DFT results

With r2SCAN+rVV10, we obtain for a surface Al atom (bonded to 6 Ni and 3 Al, and to Cl of the adsorbate; 0.1 Å above the adsorbate-free surface's top heavy atom; one of 4 alike) beside intact adsorbed ZrCl4 on clean (110) surface of NiAl (at a coverage of 1.08/nm²) a shortest Al-Ni bond distance of 2.47 Å, a maximum Al–Ni bond length of 2.63 Å, a minimum bond distance r_min(Al–Al) of 2.87 Å, a longest Al-Al bond distance of 3.00 Å and an aluminum–chlorine bond distance to the adsorbate of 2.54 Å.